## MgZnSi2P4 [I-4]
DFT (LDA) results
remark: doubtful: it includes the strain energy of another functional's geometry
formation enthalpy: -0.36 eV/atom

## Ga2TeS [P63mc], sheet, 1 layer
rSCAN results
remark: doubtful: it includes the strain energy of another functional's geometry
formation enthalpy: -0.54 eV/atom

## monoclinic AuAsTe4 [#12]
PET-OMat-S (machine-learned potential) results
formation enthalpy: -0.03 eV/atom

## Ti2CF2 [P-3m1], sheet, 1 layer
r2SCAN+D3(BJ) results
formation enthalpy: -2.39 eV/atom

## Pt2AuCu [R-3m]
hybrid DFT (HSE06) results
remark: doubtful: it includes the strain energy of another functional's geometry
formation enthalpy: -0.11 eV/atom

## La2ScInO6 [P21/c]
DFT (PBEsol) results
formation enthalpy: -3.09 eV/atom

## Sr3CaAl4O10 [P1]
hybrid DFT (HSE06) results
formation enthalpy: -3.09 eV/atom

## monoclinic Ca2Pt2GaSn3 [#8]
DFT (r2SCAN) results
formation enthalpy: -0.79 eV/atom